α-cristobalite SiO2(101) slab with 4.9 single Si–OH groups per square nanometer of surface, reaction O-SiHCl2* + H → O-SiHCl* + HCl (ligand's removal by a hydrogen atom; following O-H* + SiHCl3 → O-SiHCl2* + HCl; the grafted Si is bonded to one O of the surface), 1.63 nm² supercell
functional: r2SCAN+rVV10
remark: charges from the smooth valence density
AIM charge of the reacting Si atom in the transition structure: 2.53 e
AIM charge of the reacting Cl atom in the transition structure: -0.49 e
AIM charge of the reacting H atom in the transition structure: 0.13 e